Simulation summary

We ran DFT (PBEsol) on the (100) face of Al5AuPtSr (Imm2) (slab thickness = 6.2 Å) (remark: doubtful) and found that its average DOS within approximately ±0.2 eV of the Fermi level is 0.454 states/eV per atom.

We ran DFT (PBEsol) on a neutral Cu vacancy defect in Cu4PdSb (F-43m) (24-atom supercell) and found that its average DOS within approximately ±0.4 eV of the Fermi level is 0.439 states/eV per atom.

We ran PET-OMat-S (machine-learned potential) on the (110) face of Ni3Ir (P4/mmm) (slab thickness = 9.2 Å) and found that its surface energy per unit area is 2.41 J/m^2.

When Pb substituting for Si (4-fold site) in La2Au4GaSi3 (P-4m2) (1 in 12) is calculated with rVV10, the average DOS within approximately ±0.4 eV of the Fermi level is 0.377 states/eV per atom.